PBEsol run on VPtNi [Imm2], -2% uniaxial strain along [100] finished: unit cell dimension a = 2.599 Å, length of lattice vector b = 3.664 Å, lattice parameter c = 7.900 Å, calculated density = 13.45 g cm⁻³, mean NN distance = 2.581 Å, distance from vanadium to the closest atom in its first coordination shell = 2.571 Å
PBE run on Ga₂InLi₃S₆, 2D form finished: computed minimum direct band gap = 2.495 eV
PET-OMat-S (machine-learned potential) run on monoclinic Ta₂ScAlO₈ [P2, monoclinic], pressurized to 12 GPa finished: volume = 10.5 A^3/atom
MS2 run on triclinic ordered Ta₀.₅Nb₀.₅Sb [P1, triclinic], ordered, space group P1, 69% unlike pairs finished: computed band gap = 0.00 eV